First-principles data

## amorphous In-Ga-Zn-O (In:Ga:Zn = 4:1:1), In atom (with a share of the trapped electrons; neighbours O at 2.10, 2.12, 2.17 and 2.63 Å; nearest metal In at 2.95 Å; 3.96 Å from the defect) at interstitial H (charge -1; as a hydroxyl; nearest metals In at 2.5 Å, In at 2.7 Å, In at 2.8 Å, In at 3.2 Å and In at 3.3 Å)
LAK on r2SCAN geometries results
remark: such values missed their lab check, which had only other elements; a learned potential made the glass; metals trap two of the electrons, and in HSE06 such forms are almost never as stable as charge +1; includes a lasting rearrangement of the glass
¹¹⁵In NMR quadrupolar coupling parameter C_Q: 186 MHz
ηQ: 0.20

## amorphous In-Ga-Zn-O (In:Ga:Zn = 3:2:1), In atom (bonded to 5 O at 2.06 to 2.32 Å) (the higher in coupling of 2 such), defect-free, melt-quenched sample 7
r²SCAN results
remark: such values missed their lab check, which had only other elements; a learned potential made the glass
¹¹⁵In NMR quadrupolar coupling parameter C_Q: 454 MHz
ηQ: 0.38

## amorphous In-Zn oxide (In:Zn = 1:2), In atom (bonded to 5 O and 1 H; to 5 O without the defect; 2.04 Å from the defect) at interstitial H (charge -1; as H on metal; nearest metals In at 1.9 Å, In at 2.0 Å, Zn at 2.8 Å, In at 2.9 Å and Zn at 3.1 Å)
HSE06 on r2SCAN geometries results
remark: such values missed their lab check, which had only other elements; a learned potential made the glass; usually not the lowest form at this charge
¹¹⁵In NMR quadrupolar coupling parameter C_Q: 170 MHz

## non-crystalline In-Zn oxide of metal composition In:Zn = 5:1, In atom (bonded to 6 O; 3.84 Å from the defect) at an O vacancy holding one H (charge +1; as H on metal; the missing O was bonded to 2 In and 2 Zn; nearest metals Zn at 1.9 Å, In at 2.2 Å, In at 2.3 Å, Zn at 2.7 Å and In at 3.8 Å)
LAK on r2SCAN geometries results
remark: such values missed their lab check, which had only other elements; a learned potential made the glass
¹¹⁵In NMR quadrupolar coupling parameter C_Q: -115 MHz

## non-crystalline In-Ga oxide of metal composition In:Ga = 3:1, In atom (bonded to 5 O; to 6 O without the defect; 3.23 Å from the defect) at interstitial H (charge +1; as a hydroxyl; nearest metals In at 2.6 Å, In at 2.6 Å, In at 2.6 Å, In at 2.8 Å and In at 3.2 Å)
LAK on r2SCAN geometries results
remark: such values missed their lab check, which had only other elements; a learned potential made the glass; includes a lasting rearrangement of the glass
¹¹⁵In NMR quadrupolar coupling parameter C_Q: -354 MHz

## amorphous In-Ga-Zn oxide (In:Ga:Zn = 2:1:2), In atom (bonded to 5 O at 2.05 to 2.29 Å), defect-free, quenched sample 5
HSE06 on r2SCAN geometries results
remark: such values missed their lab check, which had only other elements; a learned potential made the glass
¹¹⁵In NMR quadrupolar coupling parameter C_Q: 236 MHz

## amorphous In-Ga-Zn-O (In:Ga:Zn = 2:3:1), In atom (with a share of the trapped electrons; neighbours O at 2.14, 2.15 and 2.17 Å; nearest metal Ga at 2.69 Å; 1.69 Å from the defect) at an O vacancy (charge 0; the missing O was bonded to 1 In and 2 Ga; nearest metals Ga at 1.6 Å, In at 1.7 Å, Ga at 2.8 Å, Ga at 3.2 Å and Ga at 3.6 Å)
LAK on r2SCAN geometries results
remark: such values missed their lab check, which had only other elements; a learned potential made the glass; includes a lasting rearrangement of the glass
¹¹⁵In NMR quadrupolar coupling parameter C_Q: -341 MHz
ηQ: 0.22

## amorphous In-Ga-Zn-O (In:Ga:Zn = 1:3:6), In atom (bonded to 5 O; 3.08 Å from the defect) at an O vacancy (charge +2; the missing O was bonded to 1 In and 3 Zn; nearest metals Zn at 2.2 Å, Zn at 2.2 Å, Zn at 2.3 Å, In at 2.4 Å and Zn at 3.0 Å)
r²SCAN results
remark: such values missed their lab check, which had only other elements; a learned potential made the glass; includes a lasting rearrangement of the glass
¹¹⁵In NMR quadrupolar coupling parameter C_Q: -363 MHz
ηQ: 0.04

## amorphous In-Ga-Zn-O (In:Ga:Zn = 5:1:6), In atom (bonded to 6 O at 2.07 to 2.32 Å), defect-free, melt-quenched sample 5
r²SCAN results
remark: such values missed their lab check, which had only other elements; a learned potential made the glass
¹¹⁵In NMR quadrupolar coupling parameter C_Q: 187 MHz
ηQ: 0.41

## amorphous In-Ga-Zn-O (In:Ga:Zn = 3:1:1), In atom (bonded to 5 O; 2.57 Å from the defect) at interstitial H (charge -1; as a hydroxyl; nearest metals Ga at 2.5 Å, In at 2.6 Å, In at 2.7 Å, Zn at 2.8 Å and In at 2.8 Å)
LAK on r2SCAN geometries results
remark: such values missed their lab check, which had only other elements; a learned potential made the glass; it may ionize in a larger cell; metals trap two of the electrons, and in HSE06 such forms are almost never as stable as charge +1
¹¹⁵In NMR quadrupolar coupling parameter C_Q: 265 MHz

## amorphous In-Ga-Zn-O (In:Ga:Zn = 1:2:1), In atom (bonded to 5 O at 1.99 to 2.30 Å), defect-free, melt-quenched sample 8
r²SCAN results
remark: such values missed their lab check, which had only other elements; a learned potential made the glass; the sign means little, as η is near 1
¹¹⁵In NMR quadrupolar coupling parameter C_Q: -304 MHz
ηQ: 0.94

## amorphous In-Ga-Zn oxide (In:Ga:Zn = 1:4:1), In atom (bonded to 6 O; 2.69 Å from the defect) at interstitial H (charge +1; as a hydroxyl; nearest metals Ga at 2.4 Å, In at 2.7 Å, Ga at 3.0 Å, Zn at 3.1 Å and Ga at 3.4 Å)
HSE06 on r2SCAN geometries results
remark: such values missed their lab check, which had only other elements; a learned potential made the glass; the sign means little, as η is near 1
¹¹⁵In NMR quadrupolar coupling parameter C_Q: -137 MHz

## amorphous In-Ga-Zn-O (In:Ga:Zn = 2:1:1), In atom (bonded to 5 O at 2.05 to 2.16 Å), defect-free, melt-quenched sample 8
r²SCAN results
remark: such values missed their lab check, which had only other elements; a learned potential made the glass
¹¹⁵In NMR quadrupolar coupling parameter C_Q: 202 MHz
ηQ: 0.33

## non-crystalline In-Ga oxide of metal composition In:Ga = 2:1, In atom (bonded to 5 O and 1 H; to 5 O without the defect; 2.28 Å from the defect) at interstitial H (charge -1; as H on metal; nearest metals In at 1.9 Å, In at 2.0 Å, In at 2.3 Å, Ga at 3.2 Å and In at 3.3 Å)
LAK on r2SCAN geometries results
remark: such values missed their lab check, which had only other elements; a learned potential made the glass; usually not the lowest form at this charge
¹¹⁵In NMR quadrupolar coupling parameter C_Q: 338 MHz

## amorphous In-Ga-Zn oxide (In:Ga:Zn = 3:1:2), In atom (bonded to 5 O; 3.95 Å from the defect) at interstitial H (charge -1; as a hydroxyl; nearest metals Ga at 2.4 Å, Ga at 2.5 Å, In at 2.6 Å, In at 2.7 Å and Zn at 3.2 Å)
LAK on r2SCAN geometries results
remark: such values missed their lab check, which had only other elements; a learned potential made the glass; it may ionize in a larger cell; metals trap two of the electrons, and in HSE06 such forms are almost never as stable as charge +1
¹¹⁵In NMR quadrupolar coupling parameter C_Q: -82 MHz

## amorphous In-Ga-Zn-O (In:Ga:Zn = 1:1:2), In atom (bonded to 6 O at 2.07 to 2.39 Å), defect-free, melt-quenched sample 7
r²SCAN results
remark: such values missed their lab check, which had only other elements; a learned potential made the glass
¹¹⁵In NMR quadrupolar coupling parameter C_Q: -279 MHz
ηQ: 0.82

## amorphous In2O3, In atom (bonded to 6 O; 3.54 Å from the defect) at an O vacancy (charge 0; the missing O was bonded to 4 In; nearest metals In at 1.8 Å, In at 1.9 Å, In at 2.2 Å, In at 2.9 Å and In at 3.5 Å)
r²SCAN results
remark: such values missed their lab check, which had only other elements; a learned potential made the glass; it may ionize in a larger cell
¹¹⁵In NMR quadrupolar coupling parameter C_Q: 281 MHz
ηQ: 0.14

## non-crystalline In-Zn oxide of metal composition In:Zn = 1:1, In atom (neighbours O at 2.09, 2.15, 2.18, 2.23 and 2.55 Å; H at 1.82 Å; nearest metal Zn at 2.80 Å; 1.82 Å from the defect) at an O vacancy with one H 3.4 Å away (charge -1; as H on metal; the missing O was bonded to 3 In and 1 Zn; the metals nearest to the vacant site are Zn at 1.6 Å, In at 1.9 Å, In at 1.9 Å, In at 2.8 Å and In at 3.4 Å)
r²SCAN results
remark: such values missed their lab check, which had only other elements; a learned potential made the glass; it may ionize in a larger cell; metals trap two of the electrons, and in HSE06 such forms are almost never as stable as charge +1
¹¹⁵In NMR quadrupolar coupling parameter C_Q: -225 MHz
ηQ: 0.60

## amorphous In-Zn oxide (In:Zn = 1:5), In atom (bonded to 6 O; to 5 O without the defect; 3.19 Å from the defect) at interstitial H (charge -1; as a hydroxyl; nearest metals Zn at 2.4 Å, Zn at 2.4 Å, Zn at 2.6 Å, Zn at 2.8 Å and In at 2.9 Å)
LAK on r2SCAN geometries results
remark: such values missed their lab check, which had only other elements; a learned potential made the glass; it may ionize in a larger cell; metals trap two of the electrons, and in HSE06 such forms are almost never as stable as charge +1; the sign means little, as η is near 1
¹¹⁵In NMR quadrupolar coupling parameter C_Q: -293 MHz

## amorphous In-Zn oxide (In:Zn = 2:1), In atom (bonded to 5 O; 3.73 Å from the defect) at an O vacancy (charge +2; the missing O was bonded to 3 In and 1 Zn; nearest metals Zn at 2.0 Å, In at 2.4 Å, In at 2.5 Å, In at 2.6 Å and In at 3.3 Å)
r²SCAN results
remark: such values missed their lab check, which had only other elements; a learned potential made the glass
¹¹⁵In NMR quadrupolar coupling parameter C_Q: -247 MHz
ηQ: 0.23

## amorphous InGaZnO4 generated with a cooling rate of 3 K/ps, In atom (bonded to 5 O; to 6 O without the defect; 3.65 Å from the defect) at an O vacancy with one H 2.2 Å away (charge -1; as H on metal; the missing O was bonded to 1 In, 1 Ga and 2 Zn; the metals nearest to the vacant site are Ga at 1.7 Å, Zn at 1.8 Å, Zn at 2.3 Å, In at 2.4 Å and Zn at 2.9 Å)
LAK on r2SCAN geometries results
remark: such values missed their lab check, which had only other elements; a learned potential made the glass; metals trap two of the electrons, and in HSE06 such forms are almost never as stable as charge +1
¹¹⁵In NMR quadrupolar coupling parameter C_Q: -267 MHz

## non-crystalline In-Ga oxide of metal composition In:Ga = 1:1, In atom (bonded to 6 O; to 5 O without the defect; 3.09 Å from the defect) at interstitial H (charge -1; as H on metal; nearest metals Ga at 1.7 Å, In at 1.8 Å, Ga at 2.7 Å, In at 3.1 Å and Ga at 3.3 Å)
HSE06 on r2SCAN geometries results
remark: such values missed their lab check, which had only other elements; a learned potential made the glass; usually not the lowest form at this charge; includes a lasting rearrangement of the glass
¹¹⁵In NMR quadrupolar coupling parameter C_Q: -144 MHz

## non-crystalline In-Ga oxide of metal composition In:Ga = 1:2, In atom (bonded to 6 O; to 5 O without the defect; 3.98 Å from the defect) at an O vacancy (charge +2; the missing O was bonded to 1 In and 2 Ga; nearest metals In at 2.1 Å, Ga at 2.2 Å, Ga at 2.4 Å, Ga at 3.0 Å and Ga at 3.7 Å)
HSE06 on r2SCAN geometries results
remark: such values missed their lab check, which had only other elements; a learned potential made the glass; includes a lasting rearrangement of the glass
¹¹⁵In NMR quadrupolar coupling parameter C_Q: -212 MHz

## non-crystalline In-Ga oxide of metal composition In:Ga = 1:5, In atom (neighbours O at 2.05, 2.11, 2.11, 2.11 and 2.25 Å; nearest metal Ga at 2.97 Å; 2.6 Å from the defect) at interstitial H (charge +1; as a hydroxyl; nearest metals Ga at 2.5 Å, In at 2.6 Å, Ga at 2.6 Å, In at 2.6 Å and Ga at 2.7 Å)
HSE06 on r2SCAN geometries results
remark: such values missed their lab check, which had only other elements; a learned potential made the glass
¹¹⁵In NMR quadrupolar coupling parameter C_Q: 197 MHz
ηQ: 0.72